Computed values

r²SCAN+U run on Co3 H2 K2 O10 V2 (C2/m, monoclinic) finished: net spin moment = 0.00 μB/atom